Simulation summary

Compound  System  Method  Remark  Solute contribution to the specific grain boundary resistance [fΩ m²]  RA [fΩ m²]  Mean electron reflection probability [%]  Area-normalised Landauer conductance, G/A [×10¹⁵ S/m²]
Ti at the Σ5(001) twist GB in fcc Ir  replacing Ir, 2.71 solute atoms per nm²  LAK + Landauer transport  the same calculation in r2SCAN missed its lab check on pure metals' clean boundaries; may not be converged  0.173  0.797  61.3  0.7700
Ti at the Σ3 (112)[1-10] symmetric tilt grain boundary (coherent twin) in bcc W  replacing W, 8.13 solute atoms per nm²  PBEsol with spin–orbit coupling + Landauer transport  the same calculation in r2SCAN missed its lab check on pure metals' clean boundaries; the solute hardly binds there; the solute's site lies off the boundary plane; the solute changed the boundary's structure; the functionals differ widely on the added resistance; may not be converged  0.14  1.33  51.1  0.3829